RPBE run on NiIn3 [Cm], (010) surface, no spin finished: WF = 4.0 eV
r2SCAN run on CaNbO3 [Pnma] finished: elastic shear modulus = 82 GPa, E = 214 GPa
r2SCAN run on Au3Ti8N6 [R-3m, no. 166] finished: total magnetic moment per atom = 0.0 Bohr magnetons per atom
r2SCAN run on Ti2Co2GeTe [I-42d, no. 122], (102) slab, spin-paired calculation finished: γ_surf = 2.0 J m⁻²
r2SCAN+rVV10 run on Ag30Cu4Te3I32 [P2] finished: computed Eg = 0.0 eV
r2SCAN run on Lu2Ni17 [P63/mmc] finished: ρ = 9.80 g/cm^3, energy relative to competing phases = 11 meV/atom, cohesive energy = 4.80 eV per atom, DOS at EF = 1.01 per eV per atom; vs experiment: density = 9.591 g/cm³ (from lattice constants)
r2SCAN+rVV10 run on AgZnGaTe3 [Cm], neutral Te vacancy finished: change in net magnetic moment per vacancy = 0.00 μB
r2SCAN run on Ag2O (silver oxide) [Ibam, no. 72], (110) slab finished: γ_surf = 0.6 J m⁻²
r2SCAN run on RuIrF6 [R-3, no. 148] (remark: the magnetic order is undecided) finished: total magnetic moment per atom = 0.1 Bohr magnetons per atom
r2SCAN run on NaY2CuSe4 [Cmcm, no. 63] finished: ρ = 4.95 g/cm^3, energy relative to competing phases = 6 meV/atom, cohesive energy = 4.62 eV per atom
r2SCAN+rVV10 run on MgHg30Be8TcSe40 [P1, no. 1] finished: ρ = 7.52 g/cm^3, energy relative to competing phases = 66 meV/atom, cohesive energy = 2.49 eV per atom, DOS at EF = 0.01 per eV per atom
r2SCANh run on Zn2InTi2TaO10 [Pbcm, no. 57] finished: V/N = 12 Å^3/atom
G0W0 from r2SCAN run on Li2GaAl3O4N2 [Pmc21, no. 26] finished: computed smallest vertical QP gap minus fundamental QP gap (G₀W₀ without e–h interaction) = 0.00 eV
r2SCAN run on ScW2B4 [Immm], (015) surface finished: WF = 4.5 eV
PBEsol run on CsRbPdGe2 [P-1, no. 2] finished: elastic shear modulus = 9 GPa, E = 24 GPa
r2SCAN run on Bi13O20 [I23, no. 197] (remark: the magnetic order is undecided) finished: largest local moment = 0.19 μB, net magnetization = 0.02 T, energy advantage of parallel spin alignment over the best alternative arrangement = 0.0 meV per magnetic atom
r2SCAN run on Sr3Nb6F20 [P-3c1, no. 165] finished: V/N = 16 Å^3/atom
r2SCAN+rVV10 run on Tl15Sr16AuBr32Cl16 [Cmm2, no. 35] finished: B0 = 23 GPa
r2SCAN run on La7Sc8ThO24 [P-1, no. 2] finished: V/N = 13 Å^3/atom
r2SCAN run on ScIrTe [F-43m, no. 216] finished: V/N = 21 Å^3/atom
a learned potential, on slabs that it relaxed and DFT didn't run on InSn2Bi [I-42d, no. 122], face: (0 0 1) finished: Wulff-averaged surface energy from slabs optimized by a machine learning interatomic potential without DFT relaxation = 0.50 J m⁻², relative area of the predominant {hkl} family on the equilibrium crystal shape (ECS), from MLIP-optimized slabs without DFT reoptimization = 52 %, Wulff shape flatness (MLIP-relaxed slabs, no DFT relaxation) = 1.01, elongation of the equilibrium crystal shape from slabs relaxed with a machine-learned potential rather than DFT = 1, Wulff shape sphericity (MLIP-relaxed slabs, no DFT relaxation) = 0.96, relative area of the {001} form in the equilibrium morphology (slabs optimised with a machine-learning force field, not by DFT) = 8 %
r2SCAN run on Ga2Ti4O9 [C2/c, no. 15] finished: ΔEf = -2.8 eV per atom
PBE0 run on Ca16BiSi7O31F [P1, no. 1] finished: ΔEf = -3.1 eV per atom
r2SCAN run on NaNdS2 [R-3m, no. 166] finished: elastic shear modulus = 29 GPa, E = 72 GPa